Calculated properties

| formula | case | functional | remark | result |
|---|---|---|---|---|
| amorphous SiO2 of ordinary density, built by bond switching | one Xe atom, at one cell's bottleneck, in a ring of 7 Si and 7 O atoms, centred 2.19 Å from the nearest atom of the undisturbed glass, closest contact Xe to O 2.77 Å | transition-state theory on r2SCAN+rVV10 | not checked against measurements; the glass is a bond-switching model; uncertain by an order of magnitude or more; a real film may be far more permeable | log10 P at 25 °C for that cell (dilute-gas permeability P in mol/(m·s·Pa)) -69.6; log10 P at 200 °C for that cell (dilute-gas permeability P in mol/(m·s·Pa)) -49.3; log10 P at 400 °C for that cell (dilute-gas permeability P in mol/(m·s·Pa)) -39.0; log10 P at 900 °C for that cell (dilute-gas permeability P in mol/(m·s·Pa)) -28.6 |
| amorphous phase of GeS2 | one triplet O2 molecule, at the migration bottleneck of one glass model, centred 2.42 Å from the nearest atom before gas insertion, tightest contact 2.88 Å from guest O to host S | transition-state theory on r2SCAN+rVV10 | not checked against measurements; a learned potential made the glass; the search can miss sites where the gas takes an electron or reacts; one of the path's saddles is unconfirmed, so the barrier may be too low; uncertain by an order of magnitude or more; a real film may be far more permeable | log10 P at 25 °C for that cell (dilute-gas permeability P in mol/(m·s·Pa)) -22.2; log10 P at 200 °C for that cell (dilute-gas permeability P in mol/(m·s·Pa)) -19.5; log10 P at 400 °C for that cell (dilute-gas permeability P in mol/(m·s·Pa)) -18.1 |
| amorphous phase of La2Si2O7 | one triplet O2 molecule | transition-state theory on r2SCAN on r2SCAN+rVV10 geometries | not checked against measurements; a learned potential made the glass; the search can miss sites where the gas takes an electron or reacts; uncertain by an order of magnitude or more; a real film may be far more permeable; in some cells one of the path's saddles is unconfirmed, so the barrier may be too low, or a lower path may be missing, or the barrier is only a lower bound for its path | lg P at 25 °C (permeability P in mol/(m·s·Pa), dilute permeant, median over 5 cells) -52.0; lg P at 200 °C (permeability P in mol/(m·s·Pa), dilute permeant, median over 5 cells) -38.6; lg P at 400 °C (permeability P in mol/(m·s·Pa), dilute permeant, median over 5 cells) -31.8; lg P at 900 °C (permeability P in mol/(m·s·Pa), dilute permeant, median over 5 cells) -24.8 |
| BSG oxide with a 4:15 B-to-Si atomic ratio (simulation cell Si30B8O72) | one CO2 molecule, at one cell's bottleneck, in a ring of 7 Si, 3 B and 10 O atoms, centred 2.44 Å from the nearest atom of the undisturbed glass, closest contact C to O 2.69 Å | transition-state theory on r2SCAN+rVV10 | not checked against measurements; the glass is a bond-switching model; may hold only below about 10^4 Pa; uncertain by an order of magnitude or more; a real film may be far more permeable | log10 P at 25 °C for that cell (dilute-gas permeability P in mol/(m·s·Pa)) -18.0 |